Calculations on host In-O bond close to the interface of an amorphous SiO2 film on amorphous InGaZnO4 (1.8 Å into the amorphous InGaZnO4 from interface 1, total charge 0, reaction: among the atoms of In-O + HF, a step that breaks In-O, In-O, Zn-O, Zn-F, Zn-O and O-H and forms In-O, In-F, Zn-O, Zn-O and O-H) with HISS (remark: one path at one site in one model; a more direct path may be much lower; may include a change elsewhere in the stack; not checked against measurements) yield a forward barrier of 1.05 eV and a reverse barrier of 1.25 eV.
Calculations on vacant O site near the boundary between non-crystalline HfO2 and non-crystalline InGaZn4O7 (1.0 Å into the amorphous HfO2 from interface 1, total charge +1, reaction: H in the O vacancy → the vacancy + H on a nearby anion) with r²SCAN (remark: one path at one site in one model; not checked against measurements) yield a forward barrier of 1.27 eV, a reverse barrier of 0.04 eV and a reaction energy (final less initial state) of 1.23 eV.
Calculations on a Si dangling bond (backed by two Si and one O) near the interface of SiO2 on Si(001) (1.2 Å into the Si from interface 1, total charge 0, reaction: Si• + NH3 → Si-NH2 + H) with HSE (remark: one path at one site in one model; the released atom ends up bonded, not free; an end point may not be fully relaxed; more than one step, with one saddle converged; not checked against measurements) yield a forward barrier of 0.39 eV.
With HSE, we obtain for vacant O site near the boundary between non-crystalline HfO2 and non-crystalline InGaZnO4 (0.8 Å into the amorphous InGaZnO4 from interface 1, total charge +1, reaction: H in the O vacancy → the vacancy + H on a nearby anion) (remark: one path at one site in one model; may include a change elsewhere in the stack; not checked against measurements) a forward barrier of 0.89 eV, a reverse barrier of 1.09 eV and a reaction energy (final less initial state) of -0.20 eV.
Calculations on a dangling bond on an N atom bonded to two Si, near Si3N4/polar-Al0.25Ga0.75N interfaces (2.4 Å into the amorphous Si3N4 from interface 2, the N face, (000-1), of Al0.25Ga0.75N against Si3N4, total charge 0, reaction: N• + H2 → N-H + H) with RPBE (remark: one path at one site in one model; an end point may not be fully relaxed; not checked against measurements) yield a forward barrier of 0.88 eV.
With HSE, we obtain for a regular Hf-O bond near the interface of amorphous HfO2 on amorphous In3GaZn2O8 (1.7 Å into the amorphous HfO2 from interface 1, total charge 0, reaction: among the atoms of Hf-O + H2, a step that breaks Zn-O and H-H and forms In-H, Zn-O and O-H) (remark: one path at one site in one model; a more direct path may be much lower; not checked against measurements) a forward barrier of 0.38 eV and a reverse barrier of 0.60 eV.
Calculations on host Hf-O bond close to the interface of an amorphous HfO2 film on amorphous In2O3 (2.0 Å into the amorphous HfO2 from interface 1, total charge 0, reaction: among the atoms of Hf-O + HF, a step that breaks O-H and forms O-H) with HISS (remark: one path at one site in one model; a more direct path may be much lower; an end point may not be fully relaxed; more than one step, with one saddle converged; not checked against measurements) yield a forward barrier of 0.67 eV and a reverse barrier of 0.16 eV.
With HSE, we obtain for a Si dangling bond (three Si back-bonds) near the interface of SiO2 on Si0.75Ge0.25(001) coherently strained to Si (0.8 Å into the Si0.75Ge0.25 from interface 2, total charge 0, reaction: Si• + NH3 → Si-NH2 + H) (remark: one path at one site in one model; the bonds that change differ from those named; the released atom ends up bonded, not free; not checked against measurements) a forward barrier of 1.80 eV.